Simulation summary

## TaNbWMo in P4mm, (110) surface, 6.8 Å film
vdW-DF-C09 results
density of states within about 0.2 eV of the Fermi level: 1.073 states/eV per atom

## Ni7Si3 in C2/m, (100) surface, 17.9 Å film
DFT (r2SCAN) results
density of states within about 0.2 eV of the Fermi level: 0.487 states/eV per atom

## YCuIn in P-62m, (10-10) surface, 19.3 Å film
hybrid DFT (HSE06) results
remark: doubtful
density of states within about 0.2 eV of the Fermi level: 0.478 states/eV per atom

## Ta4CoSi in I422, (100) surface, 6.1 Å film
hybrid DFT (HSE06) results
density of states within about 0.2 eV of the Fermi level: 0.749 states/eV per atom

## FeIr2W in I4/mmm, #139
DFT (r2SCAN) results
density of states within about 0.2 eV of the Fermi level: 0.531 states/eV per atom
mean Fermi velocity: 5.603 10⁵ m/s
spin polarisation near the Fermi level: -16.60 %
largest spin moment on one atom: 2.778 μB

## SnMoSe4 in Cm
hybrid DFT (HSE06) results
density of states within about 0.2 eV of the Fermi level: 0.326 states/eV per atom

## Ta8W(100) surface in I4/mmm, #139, 19.6 Å thick film
r2SCAN+SOC results
density of states within about 0.2 eV of the Fermi level: 0.951 states/eV per atom

## AgBaSi, (11-20)-cut slab, film thickness ~11 Å, plane indexed on the ordered lattice, Au replacing the outermost Ag atoms
hybrid DFT (HSE06) results
density of states within about 0.2 eV of the Fermi level: 0.649 states/eV per atom

## Hf2TiAl3 in P63/mmc, (10-10) surface, 13.9 Å film
r2SCAN+SOC results
density of states within about 0.2 eV of the Fermi level: 0.889 states/eV per atom

## Ru2Ta(101) surface in I4_1/amd, #141, 7.6 Å thick film
hybrid DFT (HSE06) results
density of states within about 0.2 eV of the Fermi level: 0.662 states/eV per atom

## Ge3Pd2(001) surface in Pnma, #62, 12.6 Å thick film
r2SCAN+SOC results
density of states within about 0.2 eV of the Fermi level: 0.303 states/eV per atom

## AgMg4Sc3(110) surface in P4/mmm, #123, 12.3 Å thick film
DFT-PBEsol results
density of states within about 0.2 eV of the Fermi level: 1.021 states/eV per atom

## CGaTi2 MAX phase in P6_3/mmc, #194
HSEsol results
density of states within about 0.2 eV of the Fermi level: 0.263 states/eV per atom

## CuPbY, (10-10)-cut slab, thickness ~8 Å, Ni replacing the outermost Cu atoms
DFT-PBEsol results
density of states within about 0.2 eV of the Fermi level: 0.767 states/eV per atom

## Mo5V4(110) surface in C2/m, #12, 11.2 Å thick film
hybrid DFT (HSE06) results
density of states within about 0.2 eV of the Fermi level: 0.622 states/eV per atom

## Au3Pd2Sn2(100) surface in C2/m, #12, 4.6 Å thick film
r2SCAN+SOC results
density of states within about 0.2 eV of the Fermi level: 0.524 states/eV per atom

## Ni6Ta7(10-11) surface in R-3m, #166, 12.5 Å thick film
DFT (r2SCAN) results
density of states within about 0.2 eV of the Fermi level: 1.008 states/eV per atom

## Mo3W4(001) surface in C2/m, #12, 15.6 Å thick film
LDA (VWN) results
density of states within about 0.2 eV of the Fermi level: 0.746 states/eV per atom

## RhTa4, (110)-cut slab, ≈10-Å-thick layer, film plane {310} in the underlying cubic frame
DFT-PBEsol results
density of states within about 0.2 eV of the Fermi level: 1.284 states/eV per atom

## Mn2S6Ta in C2/m, #12, 2D slab, thickness of 2 layers
hybrid DFT (HSE06) results
density of states within about 0.2 eV of the Fermi level: 0.201 states/eV per atom
spin polarisation near the Fermi level: 66.60 %
largest spin moment on one atom: 3.531 μB

## LaP2Rh2(100) surface in P4/nmm, #129, 8.3 Å thick film
vdW-DF3-opt2 results
density of states within about 0.2 eV of the Fermi level: 0.433 states/eV per atom

## CrIrTiZn(110) surface in F-43m, #216, 8.5 Å thick film
DFT-PBEsol results
density of states within about 0.2 eV of the Fermi level: 0.800 states/eV per atom
spin polarisation near the Fermi level: -14.91 %
largest spin moment on one atom: 3.109 μB

## CuNbPt, (11-20)-cut slab, thickness ~9 Å, Mn replacing the outermost Cu atoms
DFT-PBEsol results
density of states within about 0.2 eV of the Fermi level: 0.944 states/eV per atom
spin polarisation near the Fermi level: -11.02 %
largest spin moment on one atom: 3.685 μB

## FePt5 in P4/mmm, (110) surface, 7.7 Å film
hybrid DFT (HSE06) results
remark: doubtful
density of states within about 0.2 eV of the Fermi level: 0.463 states/eV per atom

## ordered Pt3Ge1.5Si0.5(010) surface in Amm2, #38, 5.2 Å thick film
DFT-PBEsol results
density of states within about 0.2 eV of the Fermi level: 0.388 states/eV per atom

## Mg4YPt2 in P42/mnm, (001) surface, 8.9 Å film
DFT-PBEsol results
remark: doubtful
density of states within about 0.2 eV of the Fermi level: 0.541 states/eV per atom

## Hf2Sn(100) surface in I4/mcm, #140, 13.6 Å thick film
DFT (LDA) results
remark: doubtful
density of states within about 0.2 eV of the Fermi level: 0.637 states/eV per atom

## La2PtSn2 in C2/m
hybrid DFT (HSE06) results
density of states within about 0.2 eV of the Fermi level: 0.458 states/eV per atom

## Al5Ni3Ru2(100) surface in Cmmm, #65, 6.1 Å thick film
DFT (r2SCAN) results
density of states within about 0.2 eV of the Fermi level: 0.659 states/eV per atom

## AlZnZr2(010) surface in Amm2, #38, 5.0 Å thick film
hybrid DFT (HSE06) results
density of states within about 0.2 eV of the Fermi level: 0.796 states/eV per atom

## La5As4Bi in I4/mmm
DFT-PBEsol results
density of states within about 0.2 eV of the Fermi level: 0.104 states/eV per atom
shear modulus (Hill average): 38.33 GPa
Young's modulus (Hill average): 96.36 GPa
elastic constant C11: 114.0 GPa
elastic constant C12: 63.95 GPa
elastic constant C13: 19.47 GPa

## Ga(010) surface in Cmcm, #63, 12.0 Å thick film
DFT-PBEsol results
density of states within about 0.2 eV of the Fermi level: 0.414 states/eV per atom